DFT results

formula; symmetry; theory; effective mass of electrons [m₀]
SrAl2ZrO6; R32; DFT-PBE; 1.69